Calculated properties

compound  symmetry  functional  shortest In–neighbor distance in the first coordination shell [Å]  distance from In to its farthest first-shell neighbor [Å]
monoclinic GaInN2  Cm, #8  DFT (PBEsol)  2.108  2.175